Calculated properties

| Compound | Symmetry | System | Method | Remark | Electronic DOS in a window of about ±0.2 eV centered on the Fermi energy [states/eV per atom] |
|---|---|---|---|---|---|
| CuInAl | F-43m | (110) surface, 4.3 Å film | PBE | doubtful | 0.441 |